compound  system  method  ⟨d⟩ of the stretching bonds [angstrom]  interatomic force constant along the bond axis, from the Cartesian Hessian [eV/Å²]  hydrogen-to-oxygen distance in the hydrogen bond [angstrom]
α-cristobalite SiO2(101) with 4.9 single silanols per nm²  band of the O-H stretch of hydrogen-bonded OH bonded to Hf and Si (one mode per cell) at the reacting site before the step O-HfBr3* + H → O-HfBr2* + HBr (earlier: HfBr4 binds at O-H and loses Br as HBr), 1.6 nm² cell  r2SCAN+rVV10  0.979  42.4  2.11